{"formula": "(110) face of silicon with one hydrogen atom chemisorbed on each outermost atom", "case": "band of the antisymmetric deformation of CH3 bonded to Si (6 modes per cell) at the reacting site after the step Si-H* + SiMe3(NMe2) → Si-SiMe3* + HNMe2, 1.3 nm² cell", "xc": "rev-vdW-DF2", "remark": "the product may have lower forms", "harmonic wavenumber (intensity-weighted mean) [cm-1]": 1398}
{"formula": "hydroxylated α-Al2O3(0001) with a bridging OH density of 15.3 nm⁻²", "case": "band of the symmetric C-H stretch of CH3 bonded to O (3 modes per cell) at the reacting site after the step O-H* + Hf(OMe)4 → O-Hf(OMe)3* + MeOH, 1.4 nm² cell", "xc": "PBEsol", "remark": "such values missed their lab check in r2SCAN+rVV10; the product may have lower forms", "harmonic wavenumber (intensity-weighted mean) [cm-1]": 2879}
{"formula": "monoclinic HfO2", "sg": "P2_1/c", "case": "tantalum substitutional on hafnium adjacent to a carbon substitutional on oxygen, charge +2, at a 3-fold site of O, C1 symmetry, local vibrational mode: the only one, mainly a stretch of O-C", "xc": "RPBE at r2SCAN's lattice", "remark": "its lab check passed, but had no case like this", "harmonic wavenumber [cm-1]": 915}
{"formula": "(10-10) surface of AlN with one NH2 group bonded to each outermost aluminum and one hydrogen atom to each outermost nitrogen", "case": "band of the antisymmetric N-H stretch of weakly hydrogen-bonded NH2 bonded to Al (2 modes per cell) at the reacting site before the step N-H* + SiMe3(NMe2) → N-SiMe3* + HNMe2, 0.9 nm² cell", "xc": "r2SCAN+rVV10", "harmonic wavenumber (intensity-weighted mean) [cm-1]": 3556, "harmonic wavenumber with D in place of H [cm-1]": 2614}
{"formula": "β-Si3N4", "case": "hafnium substitutional on silicon adjacent to a carbon substitutional on silicon, charge -2, C1 symmetry, local vibrational mode: the 2nd highest of 2, mainly a stretch of N-C", "xc": "r2SCAN", "harmonic wavenumber [cm-1]": 1249, "harmonic wavenumber (¹³C in place of ¹²C at the defect's C) [cm-1]": 1225, "harmonic wavenumber (¹⁵N in place of ¹⁴N at an N 1.38 Å from the defect's C) [cm-1]": 1233}
{"formula": "gaseous SiClBrI", "case": "name: bromochloroiodosilyl radical", "xc": "ωB97X-D3(BJ)", "harmonic wavenumber (mode 1 of 6 in ascending order) [cm-1]": 94, "harmonic wavenumber (mode 2 of 6 in ascending order) [cm-1]": 123, "harmonic wavenumber (mode 3 of 6 in ascending order) [cm-1]": 179, "harmonic wavenumber (mode 4 of 6 in ascending order) [cm-1]": 351, "harmonic wavenumber (mode 5 of 6 in ascending order) [cm-1]": 471, "harmonic wavenumber (mode 6 of 6 in ascending order) [cm-1]": 571}
{"formula": "In2O3(111) (bixbyite, hydroxylated, 3.4 bridging OH/nm²)", "case": "band of the O-H stretch of OH bonded to Hf and In (one mode per cell) at the reacting site after the step O-H* + HfCl4 → O-HfCl3* + HCl, 1.8 nm² cell", "xc": "rev-vdW-DF2", "remark": "such values missed their lab check in r2SCAN+rVV10; noisy force constants; the product may have lower forms", "harmonic wavenumber [cm-1]": 3635}
{"formula": "α-cristobalite SiO2(101) with 4.9 single silanols per nm²", "case": "band of the O-H stretch of weakly hydrogen-bonded OH bonded to Si (4 modes per cell) at the reacting site before the step O-H* + MoOCl4 → O-MoOCl3* + HCl, 1.6 nm² cell", "xc": "r2SCAN+rVV10", "remark": "such values missed their lab check in r2SCAN+rVV10", "harmonic wavenumber (intensity-weighted mean) [cm-1]": 3696, "harmonic wavenumber with D in place of H [cm-1]": 2692}
{"formula": "gaseous InH2Br⁻", "case": "doublet, anion of: bromodihydridoindium", "xc": "ωB97X-D3(BJ)", "harmonic wavenumber (mode 1 of 6 in ascending order) [cm-1]": 186, "harmonic wavenumber (mode 2 of 6 in ascending order) [cm-1]": 407, "harmonic wavenumber (mode 3 of 6 in ascending order) [cm-1]": 500, "harmonic wavenumber (mode 4 of 6 in ascending order) [cm-1]": 605, "harmonic wavenumber (mode 5 of 6 in ascending order) [cm-1]": 1584, "harmonic wavenumber (mode 6 of 6 in ascending order) [cm-1]": 1590}
{"formula": "4H-SiC", "sg": "P6_3mc", "case": "silicon antisite on the carbon site adjacent to a chlorine substitutional on carbon, 4H polytype, charge +3, C1 symmetry, local vibrational mode: the highest of 2, in a phonon gap", "xc": "RPBE at r2SCAN's lattice", "remark": "its lab check passed, but had no case like this", "harmonic wavenumber [cm-1]": 685}
{"formula": "Ge(100)-(2×1), with one OH and one H on each dimer, and every OH on the same side of the row", "case": "band of the skeletal bend at Mo bonded to Cl and three O (the higher in wavenumber of 2 such; one mode per cell) at the reacting site after the step O-H* + MoO2Cl2 → O-MoO2Cl* + HCl, 1.3 nm² cell", "xc": "r2SCAN+rVV10", "remark": "the product may have lower forms", "harmonic wavenumber [cm-1]": 364, "harmonic wavenumber with D in place of H [cm-1]": 363}
{"formula": "GaN(0001) with 0.75 ML NH2 and 0.25 ML NH3 on the top-layer Ga atoms", "case": "band of the torsion of NH2 bonded to Ga (the 4th highest in wavenumber of 4 such; 2 modes per cell), 1.0 nm² cell", "xc": "r2SCAN+rVV10", "remark": "the slab has an unscreened polarization field; less sure, as it couples to atoms that were held", "harmonic wavenumber (intensity-weighted mean) [cm-1]": 359}